First-principles data

Q: What does r2SCAN+rVV10 shifted to the HSE06 gap give for BaSrCa<sub>2</sub>Te<sub>4</sub> (P2/m)?
A: The calculated excess of the optical onset over the energy gap is 0.80 eV, the optical absorption edge at 10 μm⁻¹ (direct transitions only) is 3.18 eV, the coefficient of direct absorption for 589 nm light is 0.00 per μm and the ideal PCE at 0.5 μm absorber thickness (direct transitions only) is 4.2 %.